monoclinic hafnium oxide, Mg_Hf, spin state with total moment 2 μB for defect charge +2 and 1 μB for defect charge +1
functional: DD-r2SCAN
remark: the same atoms are lower as another defect; the host also self-traps holes; from an extrapolated curve; such barriers missed their lab check, and real ones can be far lower
classical hole-capture energy barrier from the crossing of the configuration-coordinate curves, initial charge +1: 0.07 eV
Marcus barrier for valence-band hole capture by the +1 charge state: 0.08 eV